DFT results

When Co2NiSiGe in P-6m2 (at a pressure of 3 GPa) is calculated with DFT (r2SCAN), the density of states within about 0.2 eV of the Fermi energy is 0.848 states/eV per atom, the Drude plasma energy ħω_p averaged over directions is 4.184 eV, the in-plane Drude plasma frequency is 4.561 eV, the intraband plasma frequency ω_p (E ∥ c) is 3.302 eV, the ρ_0λ averaged over transport directions is 10.85 10⁻¹⁶ Ω m² and the in-plane ρ_0 × λ (⊥ c) is 9.534 10⁻¹⁶ Ω m².
We ran DFT (r2SCAN) on CoIrV in P63/mmc ((0001) biaxial strain, ε_∥ = +1.5%, ε_⊥ = 0) and found that its avg. NN distance r_NN is 2.448 Å, its smallest first-neighbour distance of vanadium is 2.367 Å and its distance from V to its farthest first-shell neighbor is 2.703 Å.